First-principles data

Ca2Al2O5 in Ima2, at 4 GPa by PBEsol0 → calculated smallest direct gap 6.059 eV
TiMoCo in Imm2, on the lattice of WMoCo by GGA-PBEsol → mean distance to the nearest neighbour 2.597 Å, mean distance from the Ti site to its 11 nearest neighbours 2.691 Å
PbCaBa in Pnma, -1% biaxial strain parallel to (100) by r²SCAN → energy relative to the unstrained cell 1.745 meV/atom, mean in-plane stress, positive in tension -0.621 GPa
ZnHgSeTe in P3m1 by SevenNet-0 (machine-learned potential) → bulk modulus 41 GPa
K3NaAg2SbBi in Pm, Pm ordering, 52% unlike pairs by r²SCAN → volume 33.1 Å³/atom
WPd8 in I4/mmm by r²SCAN → density of states within about 0.2 eV of the Fermi level 0.701 states/eV per atom
Al2W3Ta2 in R-3m by PET-OMat-S (machine-learned potential) (remark: without LO-TO splitting) → top optical phonon 307 cm-1
SiC in P3m1 by GGA-PBEsol → hole mass (harmonic mean over directions) 0.567 m_e; vs expt.: SiC (alpha, wurtzite, P63mc): hole mass = 1 m_e (300 K)